DFT results

crystal; symmetry; functional; E_mix (ref. Cd6S2SeTe3 and Zn6S2SeTe3, both Cm) [meV/atom]
ZnCd5S2SeTe3; No. 8; HSE06; 7.565